DFT results

B₅InN₅P (P3m1) / r²SCAN / density of states within about 0.4 eV of the Fermi level 0.265 states/eV per atom
indite (iron diindium tetrasulfide), uniaxially strained by +3.6% along [001], zero transverse strain / PET-OMat-S (machine-learned potential) / energy relative to the unstrained cell 7.839 meV/atom / uniaxial stress, positive in tension 3.056 GPa
Al₃N₄Sc (Cm) / SevenNet-l3i5 (machine-learned potential) / volume 12 Å³/atom
AuBiNi₂ (Fm-3m) / PW91 / density of states within about 0.2 eV of the Fermi level 0.532 states/eV per atom / mean Fermi velocity 5.362 10⁵ m/s
AuCu3-type Tl₃Y / PBE / mean Fermi velocity 6.603 10⁵ m/s / shear modulus (Hill average) 15.76 GPa / Young's modulus (Hill average) 42.50 GPa / elastic constant C11 62.15 GPa / elastic constant C12 38.87 GPa / elastic constant C44 19.32 GPa
AgCrSSe (R3m) / LDA+U / largest spin moment on one atom 3.227 μB
magnesium hafnate (R3c) / PBE (remark: doubtful: it includes the strain energy of another functional's geometry) / energy of formation -3.1 eV/atom
As₃Ga₃In₄Sb₄ (Cm) / r²SCAN / volume 30 Å³/atom
HfS₂SnTe₂ (P3m1), +1% biaxial strain parallel to (0001), zero out-of-plane strain / PBE+D3(BJ) / calculated band gap 0.0 eV
GaAl2P3 (I-4m2), -2% biaxial strain in the (100) plane / rSCAN / mean electron mass 0.34 m_e
GaLuO₃ (R32) / PBEsol / mean electron mass 0.29 m_e
LaSc (P4/mmm), under biaxial strain of +1% in the (001) plane / optB88-vdW / calculated band gap 0.0 eV